[harmonic transition-state theory on rev-vdW-DF2] dissociation of adsorbed Al(CH₃)₂Cl₂ into adsorbed Al(CH₃)Cl₂ and CH₃ on Al/Cu-terminated η2-CuAl(001) (axis setting b < c < a) (remark: this method missed its lab check on barriers): log10(kf/s⁻¹) at 200 °C = 7.2, log10(kf/s⁻¹) at 300 °C = 7.9, log10(kf/s⁻¹) at 400 °C = 8.4, log₁₀(k_−1/s⁻¹), reverse step, per site with θ = 1 for each reacting adsorbate, T = 300 °C = 3.4
[harmonic transition-state theory on r2SCAN+rVV10//rev-vdW-DF2] I transfer to the surface (MoI₄* → MoI₃* + I*) on the Si-terminated Mo₃Si(110) slab with a preadsorbed H layer of 14.8 atoms nm⁻², surface cell area 1.35 nm² (remark: the same calculation in rev-vdW-DF2 missed its lab check on clean surfaces' barriers; the layer rearranges into a higher form than its reference, and a lower one may exist; an adsorbed state may be short-lived; may be too fast, as any rise to the separated fragments isn't counted): log10(kf/s⁻¹) at 200 °C = 6.3, log10(kf/s⁻¹) at 300 °C = 7.5, log10(kf/s⁻¹) at 400 °C = 8.3
[harmonic transition-state theory on r2SCAN+rVV10//rev-vdW-DF2] reaction IrCp(CO)2* → IrCp(CO)* + CO* on Ir(211) precovered with 1.6 (Cp) per nm², surface cell area 1.82 nm² (remark: the same calculation in rev-vdW-DF2 missed its lab check on clean surfaces' barriers; may be too fast, as any rise to the separated fragments isn't counted): log10(kf/s⁻¹) at 200 °C = 12.5, log10(kf/s⁻¹) at 300 °C = 12.5, log10(kf/s⁻¹) at 400 °C = 12.6, log10 of the reactive sticking coefficient at 300 °C, neglecting site blocking by the layer = 0.0
[harmonic transition-state theory on RPBE//rev-vdW-DF2] the reaction H2O* → OH* + H* on Ru(0001) precovered with 2.9 CH2CHCH2 per nm², 1.02 nm² cell (remark: the reactant is unbound in this method, so this means little): log10(kf/s⁻¹) at 200 °C = 7.1, log10(kf/s⁻¹) at 300 °C = 8.1, log10(kf/s⁻¹) at 400 °C = 8.7
[harmonic transition-state theory on RPBE//rev-vdW-DF2] reaction Hf(HN(CH3)2)CpN* → HfCpN* + HN(CH3)2* on Hf/N-terminated HfN(100): log10(kf/s⁻¹) at 200 °C = 6.2, log10(kf/s⁻¹) at 300 °C = 7.4, log10(kf/s⁻¹) at 400 °C = 8.2, log₁₀(k_−1/s⁻¹), reverse step, per site with θ = 1 for each reacting adsorbate, T = 300 °C = 5.4
[harmonic transition-state theory on optB88-vdW//rev-vdW-DF2] elementary step AlH(CH₃)Cl* + * → AlH(CH₃)* + Cl* on NiAl(100) with Al termination (remark: the same calculation in rev-vdW-DF2 missed its lab check on barriers): log10(kf/s⁻¹) at 200 °C = 11.4, log10(kf/s⁻¹) at 300 °C = 11.7, log10(kf/s⁻¹) at 400 °C = 11.9, log₁₀(k_−1/s⁻¹), reverse step, per site with θ = 1 for each reacting adsorbate, T = 300 °C = 9.1, log10 of the reactive sticking coefficient at 300 °C = 0.0
[harmonic transition-state theory on r2SCAN+rVV10//rev-vdW-DF2] the reaction (CH3)2NNH2* → CH3N(CH2)NH2* + H* on Mo(110) precovered with 10.7 F per nm², 1.12 nm² cell (remark: the same calculation in rev-vdW-DF2 missed its lab check on clean surfaces' barriers; the layer rearranges into a higher form than its reference, and a lower one may exist; the layer has a lower arrangement that the search missed; the barrier may be too high, as the path starts above the reactants' lowest state; may be too fast, as any rise to the separated fragments isn't counted): log10(kf/s⁻¹) at 200 °C = 6.4, log10(kf/s⁻¹) at 300 °C = 7.5, log10(kf/s⁻¹) at 400 °C = 8.4
[harmonic transition-state theory on optB88-vdW//rev-vdW-DF2] MoSi₂(110) surface step SiBr₃I(a) → SiBr₃(a) + I(a) (tetragonal phase, Mo/Si-terminated) (remark: the same calculation in rev-vdW-DF2 missed its lab check on barriers; the barrier may be too low, as DFT didn't follow the whole path): log10(kf/s⁻¹) at 200 °C = 9.0, log10(kf/s⁻¹) at 300 °C = 9.6, log10(kf/s⁻¹) at 400 °C = 10.0, log₁₀(k_−1/s⁻¹), reverse step, per site with θ = 1 for each reacting adsorbate, T = 300 °C = 4.4, log10 of the reactive sticking coefficient at 300 °C = 0.0
[harmonic transition-state theory on rev-vdW-DF2] reaction Ni(CH2CHCH2)(Cp)* → Ni(cyclo[CCHCHCHCH])(CH2CHCH2)* + H* on Ni/Si-terminated NiSi(111) precovered with 1.7 CH2CHCH2 per nm², surface cell area 1.16 nm² (remark: this method missed its lab check on clean surfaces' barriers; the barrier may be far too high, as the path may not begin at the reactant's lowest pose; may be too fast, as any rise to the separated fragments isn't counted): log10(kf/s⁻¹) at 200 °C = 4.3, log10(kf/s⁻¹) at 300 °C = 5.8, log10(kf/s⁻¹) at 400 °C = 6.9, log10 of the reactive sticking coefficient at 300 °C, neglecting site blocking by the layer = 0.0
[harmonic transition-state theory on rev-vdW-DF2] elementary step MoOI₄* + * → MoI₄* + O* on Mo₅Si₃(110) with Si termination (remark: this method missed its lab check on barriers; the barrier may be far too high, as the path may not begin at the reactant's lowest pose): log10(kf/s⁻¹) at 200 °C = 4.2, log10(kf/s⁻¹) at 300 °C = 5.7, log10(kf/s⁻¹) at 400 °C = 6.8, log₁₀(k_−1/s⁻¹), reverse step, per site with θ = 1 for each reacting adsorbate, T = 300 °C = 3.0, log10 of the reactive sticking coefficient at 300 °C = 0.0
[harmonic transition-state theory on optB88-vdW//rev-vdW-DF2] bond-breaking step N₂H₄* → NH₂NH* + hydrogen adatom on rhodium (111) with a preadsorbed CO density of 9.9 nm⁻², surface cell area 1.01 nm² (remark: the same calculation in rev-vdW-DF2 missed its lab check on clean surfaces' barriers): log10(kf/s⁻¹) at 200 °C = -0.1, log10(kf/s⁻¹) at 300 °C = 2.3, log10(kf/s⁻¹) at 400 °C = 4.0, log₁₀(k_−1/s⁻¹), reverse step, per site with θ = 1 for each reacting adsorbate, T = 300 °C = 3.5
[harmonic transition-state theory on optB88-vdW//rev-vdW-DF2] elementary step SiH₃N(CH₃)₂* → N(CH₃)₂* + SiH₃* over the Si termination of NbSi₂(101̄2) in the presence of preadsorbed niobium (16.9 atoms/nm²), surface cell area 1.53 nm² (remark: the same calculation in rev-vdW-DF2 missed its lab check on clean surfaces' barriers; the surface itself rearranges; the layer rearranges into a lower form than its reference; an adsorbed state may be short-lived; it may split as it lands; counts from the reactant's rearranged layer; the layer is metastable; only an estimate, as no saddle converged; may be too fast, as any rise to the separated fragments isn't counted): log10(kf/s⁻¹) at 200 °C = 12.0, log10(kf/s⁻¹) at 300 °C = 12.1, log10(kf/s⁻¹) at 400 °C = 12.2
[harmonic transition-state theory on optB88-vdW//rev-vdW-DF2] the reaction BHOC(CH3)(CHC(CH3)(O))* → acac* + BH* on Pt(111), acac: acetylacetonate (remark: the same calculation in rev-vdW-DF2 missed its lab check on barriers): log10(kf/s⁻¹) at 200 °C = 1.6, log10(kf/s⁻¹) at 300 °C = 3.6, log10(kf/s⁻¹) at 400 °C = 5.0, log₁₀(k_−1/s⁻¹), reverse step, per site with θ = 1 for each reacting adsorbate, T = 300 °C = 8.0
[harmonic transition-state theory on optB88-vdW//rev-vdW-DF2] the reaction Zr(CH3O)(MeCp)2(CH2)* → Zr(CH3O)(MeCp)2* + CH2* on Si-terminated ZrSi2(021) (axes c < a < b) (remark: the same calculation in rev-vdW-DF2 missed its lab check on barriers): log10(kf/s⁻¹) at 200 °C = 5.2, log10(kf/s⁻¹) at 300 °C = 6.5, log10(kf/s⁻¹) at 400 °C = 7.4, log₁₀(k_−1/s⁻¹), reverse step, per site with θ = 1 for each reacting adsorbate, T = 300 °C = 7.9
[harmonic transition-state theory on RPBE//rev-vdW-DF2] the reaction Ni(CO)4* → Ni(CO)3* + CO* on Si-terminated NiSi2(111) precovered with 5.2 CO per nm², 1.15 nm² cell (remark: the surface itself rearranges; may be too fast, as any rise to the separated fragments isn't counted; the reactant is unbound in this method, so this means little): log10(kf/s⁻¹) at 200 °C = -2.9, log10(kf/s⁻¹) at 300 °C = -0.4, log10(kf/s⁻¹) at 400 °C = 1.4
[harmonic transition-state theory on rev-vdW-DF2] the reaction AlH(CH3)2Cl* → AlH(CH3)Cl* + CH3* on Al/Cu-terminated θ-CuAl2(101) (remark: this method missed its lab check on barriers; a bond is so stretched that an adsorbate may be little more than its pieces; the barrier may be far too high, as the path may not begin at the reactant's lowest pose): log10(kf/s⁻¹) at 200 °C = 3.5, log10(kf/s⁻¹) at 300 °C = 5.0, log10(kf/s⁻¹) at 400 °C = 6.1